Within r2SCAN, hexagonal Pd2Ge [P-62m] (+1.8% shear strain between [0001] and [11-20]) is found to have a frequency of the lowest Γ-point optical mode (negative values denote imaginary frequencies) of 55.17 cm^-1. BaCa3S4 [P4/mmm] was studied in SevenNet-l3i5+D3(BJ) (machine-learned potential), where its ΔH_f equals -2.22 eV per atom. Within PBEsol+DMFT, Ca2CuO3 [Immm] (on the lattice of Sr2CuO3) is found to have a largest long-lived d-shell local moment in the paramagnetic state of 0.790 μB and a maximum equal-time d-shell moment of 0.922 μB. YCu2Al3 [P6/mmm, No. 191] was studied in HISS, where its cell volume per atom equals 16.6 A^3/atom. ScInAl2N4 [R3m, No. 160] (+1.5% (0001) biaxial strain) was studied in PET-OMat-S (machine-learned potential), where its cell volume per atom equals 10.6 A^3/atom. Within HSE06, In3GaP2Sb2 [C2, No. 5] is found to have an ω_max(Γ) of the simulation cell of 335.4 cm^-1 and an energy relative to the composition-weighted average of In2PSb and Ga2PSb in their I-42d forms of 8.100 meV per atom. SrAgZn2Si2 [P-3m1, No. 164] was studied in r2SCAN, where its cell volume per atom equals 19.5 A^3/atom. AlSbO3 [R3m, No. 160] was studied in PBEsol, where its calculated minimum vertical band gap equals 2.932 eV. Within LDA, MgCdHg2Se4 [Cm, No. 8] is found to have a cell volume per atom of 27.4 A^3/atom. Within r²SCAN+D3(BJ), chalcopyrite CuAlSe2 [I-42d, No. 122] is found to have a ΔH_f of -0.73 eV per atom. ScWF6 [Fm-3m] was studied in HSE06, where its cell volume per atom equals 16.6 A^3/atom. LiBiTi2O6 [P4mm, No. 99] was studied in vdW-DF3-opt1 (remark: without LO-TO splitting), where its highest-frequency Γ mode without LO–TO splitting equals 796 cm^-1. MgCd4S2Se3 [R3m] was studied in HSE06, where its Debye temperature (elastic) equals 214.4 K. Al5P2As2Sb [Imm2, No. 44] (under 6 GPa pressure) was studied in M06-2X, where its calculated minimum vertical band gap equals 3.687 eV. SrIn4Bi2 [C2/m, No. 12] was studied in PBEsol, where its ΔH_f equals -0.23 eV per atom. Within r²SCAN+SOC, NbAl4 [R-3m, No. 166] is found to have a cell volume per atom of 16.7 A^3/atom. ScInSe2 [P63/mmc] was studied in MACE-MPA-0 (machine-learned potential), where its cell volume per atom equals 25.9 A^3/atom. Within r2SCAN, LiTlZrF6 [P312, No. 149] (-1.5% (0001) biaxial strain) is found to have a lattice parameter along the a axis of 5.333 Å, a c lattice constant of 6.145 Å, a calculated density of 4.569 g/cm^3, a ⟨d_NN⟩ of 2.102 Å, a shortest center-to-vertex distance in the F coordination polyhedron of 2.014 Å and a d_max from F to its first coordination shell of 2.019 Å. AuSb [Fm-3m, No. 225] was studied in LDA, where its calculated bandgap energy equals 0.00 eV. Within vdW-DF3-opt2, Ba2Sr2CaO5 [Cm, No. 8] is found to have a cell volume per atom of 18.1 A^3/atom. Within MACE-MPA-0 (machine-learned potential), BaSrLaHfO6 [Cm, No. 8] is found to have a cell volume per atom of 16.5 A^3/atom. Within vdW-DF-cx, CaMg3H4As4 [P2, No. 3] is found to have a ΔH_f of -0.39 eV per atom. Within PBEsol, ZnS [R3m, No. 160] (+3% (0001) biaxial strain) is found to have a frequency of the lowest Γ-point optical mode (negative values denote imaginary frequencies) of 56.76 cm^-1. STe2 [Fmmm] was studied in r²SCAN+D3(BJ), where its calculated bandgap energy equals 0.00 eV. Within SevenNet-0 (machine-learned potential), LuNiAs [P63/mmc] is found to have a VRH shear modulus G of 28.17 GPa, a polycrystalline Young's modulus (Hill) of 78.40 GPa, a stiffness matrix element C11 of 180.7 GPa, a stiffness matrix element C12 of 128.9 GPa, a stiffness matrix element C13 of 93.03 GPa and a stiffness matrix element C33 of 129.9 GPa. Within TASK, PbB2ZrSO5 [P1, No. 1] is found to have an effective mass of electrons of 1.72 m₀. Within r2SCAN, Cu3Rh [P6_3/mmc, No. 194] is found to have a basal-plane resistivity due to electron-phonon scattering at 300 K of 13.50 μΩ·cm, a phonon resistivity ρ_ph parallel to c at T = 300 K of 31.38 μΩ·cm, a λ_e-ph of 0.242 and an electron mean free path (EMFP) at 300 K of 10.35 nm. antifluorite Sr2Si (+0.8% (001) biaxial strain) was studied in vdW-DF-cx, where its strain energy per atom equals 1.034 meV per atom and its average in-plane stress (tensile positive) equals 0.575 GPa. Ta4NbCN4 [P3m1, No. 156] was studied in MACE-MPA-0 (machine-learned potential), where its VRH shear modulus G equals 138.8 GPa, its polycrystalline Young's modulus (Hill) equals 368.6 GPa, its stiffness matrix element C11 equals 607.9 GPa, its stiffness matrix element C12 equals 269.7 GPa, its stiffness matrix element C13 equals 204.5 GPa and its stiffness matrix element C33 equals 639.8 GPa. Within HSE06, Co4PtAl5 [P4/mmm, No. 123] is found to have a ΔH_f of -0.57 eV per atom. Within r²SCAN+SOC, FeSc3N [Pm-3m, No. 221] is found to have a calculated bandgap energy of 0.00 eV. Within r2SCAN, NaBrF2 [P6_3/mmc, No. 194] (under 16 GPa pressure) is found to have a frequency of the lowest Γ-point optical mode (negative values denote imaginary frequencies) of -104.1 cm^-1.